{"formula": "GaAlIn2Te4", "sg": "P3m1, no. 156", "xc": "rSCAN", "remark": "doubtful: it includes the strain energy of another functional's geometry", "ΔHf [eV/atom]": -0.46}
{"formula": "TiTl2F6", "sg": "P-3m1, no. 164", "xc": "DFT (PBE)", "V/N [Å3/atom]": 17.6}
{"formula": "Si4CGe3", "sg": "Amm2, no. 38", "case": "Sb replacing Ge (Sb_Ge) (site 2 of 2), 1 in 12", "xc": "TPSS", "density of states N(E) averaged over approximately EF ± 0.4 eV [states/eV per atom]": 0.140}
{"formula": "Ga2AlN3", "sg": "Cmc2_1, no. 36", "xc": "DFT (PBEsol)", "unit cell dimension a [Å]": 9.471, "unit-cell edge length b [Å]": 5.465, "unit-cell parameter c [Å]": 5.127}
{"formula": "TaGeC2", "sg": "P6_3mc, no. 186", "xc": "r²SCAN+rVV10", "remark": "doubtful: it includes the strain energy of another functional's geometry", "ΔHf [eV/atom]": 0.29}
{"formula": "MgO", "case": "(001) film, about 8 Å thick, with Cd for the outermost Mg", "xc": "WC", "remark": "doubtful: the pseudopotential, basis or grid may have caused an error", "WF [eV]": 3.25}
{"formula": "Au3Cu", "sg": "Pm-3m", "case": "(111) surface, 6.9 Å film", "xc": "DFT (PBE)", "theoretical band gap Eg [eV]": 0.00, "expt.": "bulk Au3Cu (ordered L1_2, Pm-3m): band gap 0 eV (metallic, no gap)"}
{"formula": "ZrHfP2I2", "sg": "Pm, no. 6", "xc": "r²SCAN+D3(BJ)-ATM", "one-third of the trace of the high-frequency dielectric tensor": 9.380, "polarization-averaged long-wavelength refractive index": 3.063}
{"formula": "LiNa2N3O6", "sg": "Imm2, no. 44", "case": "(010) facet, 5.1 Å film", "xc": "revPBE", "CBM depth below vacuum [eV]": 2.41}
{"formula": "Mn2GaAl", "sg": "Pmmm", "case": "(110) surface, 13.0 Å film", "xc": "DFT (PBE)", "largest atomic spin magnetic moment [Bohr magnetons]": 2.957}
{"formula": "VNbAs4", "sg": "Cm, no. 8", "case": "(010) facet, 5.0 Å film", "xc": "DFT (PBE)", "theoretical band gap Eg [eV]": 0.00}
{"formula": "CdI2", "case": "Al substituting for Cd in a sheet, under +2.25% of biaxial strain in its plane, 14.3% Al", "xc": "DFT (PBE)", "remark": "doubtful", "net spin magnetic moment per cell [Bohr magnetons]": 0.999}
{"formula": "GaAlO3", "sg": "R-3", "case": "neutral Al vacancy, 40-atom cell, from the pure elements", "xc": "DFT (PBE)", "remark": "doubtful: it includes the strain energy of another functional's geometry", "formation energy E_f [eV]": 12.18}
{"formula": "Hf2S2SeTe", "sg": "Pm", "case": "Ta substituting for Hf (next to 5 S and 1 Se), 1 in 8", "xc": "optB88-vdW", "density of states N(E) averaged over approximately EF ± 0.4 eV [states/eV per atom]": 0.408}
{"formula": "In2S3", "sg": "R-3c, no. 167", "case": "Cd replacing In (Cd_In), 1 in 12", "xc": "PW91", "remark": "doubtful: it includes the strain energy of another functional's geometry", "ΔE_sub [eV]": 1.24}
{"formula": "Hg2Cd2SeTe3", "sg": "R3m, no. 160", "case": "Sb replacing Hg (Sb_Hg) (next to 4 Te), 1 in 8", "xc": "r2SCAN meta-GGA", "theoretical energy gap between occupied and unoccupied states [eV]": 0.000}